| crystal | symmetry | case | theory | remark | result |
|---|---|---|---|---|---|
| tetragonal Tl₃SeO₄F | I4/mcm, no. 140 | - | WC | - | hole mass (harmonic mean over directions) 0.869 m_e |
| Zn₂SiO₄-II | - | - | PBEsol | - | electron effective mass 0.33 m_e |
| orthorhombic Ba₃Ge₄ | Immm, no. 71 | at 1.5 GPa | r2SCAN | - | lattice constant a 4.237 Å; lattice constant b 5.016 Å; lattice constant c 19.41 Å; density 5.654 g/cm³; mean distance to the nearest neighbour 2.925 Å; shortest distance from Ge to its first shell of neighbours 2.544 Å |
| tetragonal Co₂PdSi₂ | P4/mbm, no. 127 | - | PBEsol | - | volume 11 Å³/atom |
| trigonal Ag₂CeN₂ | P3̄m1, no. 164 | -1.2% biaxial strain in the (0001) plane | MACE-MPA-0 (machine-learned potential) | - | volume 16 Å³/atom |
| trigonal Ti₂Pt₃S₄Se₆ | P3m1, no. 156 | at 8 GPa | r²SCAN+D3(BJ) | - | change in volume -12.93 % |
| PdSBr | C2/m | - | LDA | doubtful: it includes the strain energy of another functional's geometry | formation energy -0.5 eV/atom |
| tetragonal ordered TiIn₀.₅Al₀.₅ | P4/mmm, no. 123 | - | AM05 | - | volume 17 Å³/atom |
| cubic Sc₂Ni₆B | Fm3̄m, no. 225 | - | HSE06 | without LO-TO splitting | highest zone-center phonon 602 cm-1 |
| orthorhombic MnAu₅ | Cmmm, no. 65 | - | r2SCAN | - | longitudinal speed of sound in a polycrystal 3.208 km/s; transverse speed of sound in a polycrystal 1.157 km/s; elastic Debye temperature 151.5 K |
| monoclinic ordered KIn₀.₅Ga₀.₅Te₂ | C2, no. 5 | - | PET-MAD-S 1.6 (machine-learned potential) | - | formation energy -0.9 eV/atom |
| orthorhombic NbCu₆Al₅ | Cmmm, no. 65 | - | r²SCAN+rVV10+SOC | - | formation energy -0.2 eV/atom |
| rhombohedral BaTl₂MoWO₈ | R3m, no. 160 | - | r²SCAN50 | - | calculated band gap 7.7 eV |
| tetragonal Ba₂Fe₂OSe₂Br₂ | I4/mmm, no. 139 | - | CHGNet 0.3.0 (machine-learned potential) | doubtful: the cell is unstable against strain in DFT | elastic constant C44 17.39 GPa; Poisson's ratio (Hill average) 0.379 |
| monoclinic ordered Y₂Hf₁.₅Zr₁.₅O₉ | Cm, no. 8 | - | GW (G₀W₀@r²SCAN) | - | calculated band gap 4.5 eV |
| cubic Sr₃SnS | Pm3̄m, no. 221 | - | MACE-MPA-0 (machine-learned potential) | - | formation energy -1.1 eV/atom |